1. clean C54-TiSi2(001), Si atom (bonded to O and 3 C) of intact adsorbed SiMe3(OMe), adsorption density 0.64 nm⁻²: r²SCAN ΔSCF on r²SCAN+rVV10 geometries (remark: its lab check passed, but had no case like this; the thin slab distorts; the surface is metastable, as it has a lower form; at best metastable, as a reacted form is lower; a bond of the surface opens) initial-state contribution to the substrate-referenced silicon 2p3/2 binding-energy shift 1.26 eV